First-principles data

| crystal | symmetry | system | method | remark | result |
|---|---|---|---|---|---|
| Lu5Ir3 | P63/mcm, hexagonal | r2SCAN structure | GGA-PBEsol | - | ρλ along the a axis at constant λ 27.8 ×10⁻¹⁶ Ω m²; ρ₀λ product along c (constant mean free path approximation) 26.8 ×10⁻¹⁶ Ω m²; constant-mean-free-path ρλ (harmonic mean over the three principal axes) 27.5 ×10⁻¹⁶ Ω m² |
| orthorhombic germanium selenide | - | point defect Ti_i | HSE | this charge state isn't settled | shortest Ti–Se separation, defect charge +3 2.53 angstrom; shortest Ti–Se separation, defect charge +2 2.46 angstrom; shortest Ti–Ge separation, defect charge 0 2.59 angstrom |
| gas-phase dissociative ionization e⁻ + ZnMe(NHtBu) → ZnMe + NHtBu⁺ (rearranged) + 2 e⁻ | - | - | PBE0-D3(BJ)//ωB97X-D3(BJ) | not checked against measurements | 0 K thermochemical limit for the reaction 8.15 eV |
| atomic I adsorbed on Al/Sc-terminated Al3Sc(111) precovered with 12.1 N per nm² | - | 1.16 nm² cell | rev-vdW-DF2 | this method missed its lab check on clean surfaces; the surface itself rearranges; the layer has a lower arrangement that the search missed; may include a further rebuilding of the surface | ΔE_ads (negative for stable adsorption) -3.63 eV; shift in adsorption energy vs. the clean surface (positive if weaker) -0.57 eV |
| molecular N2 at an interstitial site in a-Ga2O3 | - | charge 0, as an N2 molecule, with N bonded to no metal, and N bonded to no metal | r²SCAN | a learned potential made the glass | r(N–N) 1.092 angstrom; largest harmonic vibrational wavenumber with only the defect atoms free to move 2418 1/cm; average Bader charge of those N atoms -0.02 e |
| hydroxylated monoclinic-phase ZrO2 (-111), bridging OH site density 4.5 per nm² | - | reaction OH* + aniline → NHPh* + H2O (surface group's replacement), 1.33 nm² cell | RPBE//r²SCAN+rVV10 | not checked against measurements | adsorption energy prior to reaction, negative for binding -0.14 eV |
| β-Si3N4(0001) slab with 6.0 NH2 and 6.0 NH surface sites per nm² | - | reaction N-H* + SiH2(NEt2)2 → N-SiH(NEt2)2* + H2 (first ligand exchange), 1.50 nm² cell | r²SCAN+rVV10 | - | computed electronic gap of the thin slab model with its surface states prior to the reaction step 3.70 eV; computed transition-state bandgap of the thin slab with surface states included 3.90 eV; computed E_LUMO − E_HOMO of the thin slab after the step (surface states counted, any volatile product removed) 3.74 eV |
| Y,Ge-codoped polar orthorhombic (Pca2_1) ZrO2 with Y on 6.25% and Ge on 3.12% of the cation sites and compensating vacancies on 1.56% of the O sites | - | stress-free, one quasi-random Zr29Y2GeO63 cell, uniform polarization reversal with the polar and spacer layers swapping roles | r²SCAN+rVV10 | this method missed its lab check; real films switch at far lower fields | intrinsic coercive field for forward switching, from the steepest slope of the energy path 9.1 MV/cm; intrinsic coercive field from the maximum slope of the switching path, backward 6.0 MV/cm |
| aqueous conversion of [Al(C2H4NO2)2(H2O)2]⁺ (octahedral, singlet, ligand bound by 2 amine N and 2 carboxyl O) to [Al(C2H4NO2)(C2H5NO2)(OH)(H2O)2]⁺ (octahedral, singlet, ligand bound by 1 amine N and 2 carboxyl O, protonated at amine N) | - | balanced by liquid water; ligand, in any protonation state: glycinate | ωB97M-V/SMD//B3LYP-D4 with 12 explicit outer waters and a learned potential's vibrations | not checked against measurements; unsure by about 10 kJ/mol | standard ΔG at 25 °C 11.0 kJ mol⁻¹ |
| ZrCp(NMe2)3 adsorbed on bare α-quartz SiO2(0001), closed by siloxane bridges | - | coverage 0.70 per nm², intact | ωB97M-V//r²SCAN+rVV10 | not checked against measurements | binding energy to the surface (negative if bound) -0.76 eV |
| gaseous ReF3 | - | name: rhenium trifluoride | binary-encounter-Bethe (BEB) theory on Hartree-Fock orbitals with an ωB97M-V threshold | not checked against measurements; Hartree-Fock's electronic state may differ from DFT's | peak electron-impact total ionization cross section (TICS) 7.12 Å²; incident electron energy at maximum ionization cross section 106 eV |
| gas-phase dissociative ionization e⁻ + Ga(tBu)3 → Ga(tBu)2⁺ + tBu + 2 e⁻ | - | - | r²SCAN-D4//ωB97X-D3(BJ) | not checked against measurements | 0 K thermochemical limit for the reaction 7.79 eV |
| neutral Kr atom interacting with a second neutral Kr atom in vacuum | - | lowest electronic state found, relative to the separate atoms | scalar-relativistic CCSD(T) | the same calculation in r2SCAN missed its lab check on noble gases' repulsion below 80 eV | interatomic potential at 3.25 Å 0.117 eV; interatomic potential at 3.5 Å 0.032 eV; interatomic potential at 3.75 Å -0.001 eV |
| Ge(100)-(2×1) with 0.5 ML OH and 0.5 ML H (one of each on every dimer, OH all on one side of the row) | - | band of the Ge-O stretch of O bonded to Ge and Hf (mixed with the Hf-O stretch of O bonded to Ge and Hf; motion of the slab's own bonds; the lower in wavenumber of 2 such; one mode per cell) at the reacting site after the step O-H* + Hf(NMe2)4 → O-Hf(NMe2)3* + HNMe2, 1.3 nm² cell | r²SCAN+rVV10 | the product may have lower forms | mean bond length ⟨r⟩ of the stretching bonds 1.773 angstrom; interatomic force constant along the bond axis, from the Cartesian Hessian 19.3 eV/Å²; share of the assigned vibration in the band 27 % |
| IGZO | P2/m, monoclinic | point defect S_O, with its cations ordered, on the O site with 2 Ga + 2 Zn neighbours at a mean 2.03 Å, net spin 1 μB at charge +1 and 0 μB at charge 0, in a metastable form at charge 0 | DD-r²SCAN | one charge is never the lowest (negative U); such barriers missed their lab check, and real ones can be far lower | classical electron capture barrier at charge +1 from the configuration coordinate diagram 0.89 eV; Marcus barrier for electron capture in charge state +1 1.21 eV; classical barrier to hole trapping by the defect in charge state 0, from configuration-coordinate curves 0.18 eV; nonradiative hole capture barrier in the Marcus approximation, charge state 0 before capture 0.10 eV |
| bare TiN(100) | - | ordered monolayer of the sulfonic acid C12H26O3S (R-SO3H → RSO3* + ½ H2, R = dodecyl) | BEEF-vdW on rev-vdW-DF2 geometries | this kind of calculation missed its lab check | energetically most favorable coverage on a per-molecule basis (out of 3.2, 3.74 and 4.48) 3.20 molecules/nm² |
| 3C-SiC | F-43m | Hf on Si's site, neutral, 1e20 defects/cm³ | HSE06 (partly with r²SCAN force constants) + T-matrix and Boltzmann transport | the same calculation in r2SCAN missed its lab check; from a small supercell, whose images affect the defect strongly | average phonon-defect relaxation rate 1/τ at 2 THz, force-constant change only 0.22 ns⁻¹; average phonon-defect relaxation rate 1/τ at 3 THz, force-constant change only 1.2 ns⁻¹; average phonon-defect relaxation rate 1/τ at 4 THz, force-constant change only 4.8 ns⁻¹; average phonon-defect relaxation rate 1/τ at 6 THz, force-constant change only 57 ns⁻¹; average phonon-defect relaxation rate 1/τ at 8 THz, force-constant change only 140 ns⁻¹; average phonon-defect relaxation rate 1/τ at 12 THz, force-constant change only 29 ns⁻¹ |
| pristine p(2×2)-reconstructed Si(100) with buckled dimers | - | C atom (bonded to H, 2 C and Pt) of intact adsorbed Pt(MeCp)Me3, coverage 0.85 per nm² | r²SCAN+rVV10 | partly dissociated, with a bond stretched by over 18%; at best metastable, as a reacted form is lower | C–H bond length 1.11 angstrom; length of the shortest carbon–carbon bond 1.37 angstrom; longest C-C bond distance 1.50 angstrom; C–Pt bond length 2.44 angstrom; height along the surface normal, measured from the adsorbate-free slab's topmost heavy atom 2.3 angstrom |
| a shorted capacitor of polar (Pca21) Hf0.5Zr0.5O2 (111) between Ru(0001) electrodes | - | 6 cation planes thick, ordered alloy, hcp Ru strained to fit the film, abrupt single-domain model, polarization counted from cubic fluorite, with 1/2 H added for each outermost cation at its top interface, polarized away from the top interface | TASK on r²SCAN+rVV10 geometries | not checked against measurements | out-of-plane E-field in the film (negative if depolarizing) 0.7 MV/cm |
| the first intermediate in the aqueous cleavage of the B-F bond of [B(OH)3-F]⁻ by water (helped by HF) | - | 3 further explicit waters, etchant at 1 mol/L, dissociative path; at this point: with the bond broken and nothing in its place | B3LYP-D4/C-PCM | - | distance between the central B and the leaving F 4.758 angstrom |
| wurtzite zinc oxide | - | point defect As_O, charge 0, spin 1/2, about Cs symmetry, nucleus: O with 4 Zn at 1.96 to 1.98 Å, 3.32 Å from the atom with the most spin, mean of 2 alike | HSE | - | a_iso(¹⁷O) -12.9 MHz; oxygen-17 anisotropic hyperfine constant b, defined by A∥ = a + 2b -4.72 MHz; ¹⁷O quadrupolar coupling constant CQ -0.96 MHz; quadrupolar asymmetry parameter ηQ 0.67; N↑ − N↓ in the atom's Voronoi cell 0.029 electrons; s-orbital spin population in the atom's PAW sphere 0.002 electrons |
| surface reaction CH3NC(CH3)NCHO(ads) + O(ads) → CH3NC(CH3)NCO(ads) + OH(ads) on Cu(111) | - | - | optB88-vdW//rev-vdW-DF2 | not checked against measurements | ΔE_rxn (species adsorbed separately) 0.23 eV |
| rutile cell of 16 TiO2 formula units with 2 Ti replaced with Al and 1 O atom removed | - | lowest arrangement found, (110) film clamped to the lattice of RuO2, space group Cm, the ideal rutile cell's axes a ≤ b | PBEsol on r²SCAN+rVV10 geometries | not checked against measurements; the rutile cell can't hold a distortion that may lower it; for one orientation of the dopants | average a-axis dynamical effective charge of aluminum 3.99 e; bb component of the Born effective charge tensor averaged over Al sites 3.99 e; average c-axis Born charge of aluminum 3.52 e; average a-axis dynamical effective charge of titanium 5.58 e; bb component of the Born effective charge tensor averaged over Ti sites 5.58 e; average c-axis Born charge of titanium 6.38 e |
| amorphous In-Ga-Zn oxide (In:Ga:Zn = 1:3:6) | - | Zn atom (bonded to 3 O; to 4 O without the defect; 2.36 Å from the defect) at an O vacancy holding one H (charge -1; as H on metal; the missing O was bonded to 1 In, 1 Ga and 1 Zn; nearest metals Ga at 2.1 Å, Zn at 2.3 Å, Zn at 3.1 Å, In at 3.4 Å and Zn at 3.5 Å) | r²SCAN | such values missed their lab check; a learned potential made the glass; it may ionize in a larger cell; metals trap two of the electrons, and in HSE06 such forms are almost never as stable as charge +1 | nuclear quadrupole coupling constant C_Q of ⁶⁷Zn 48.5 MHz; ηQ 0.42 |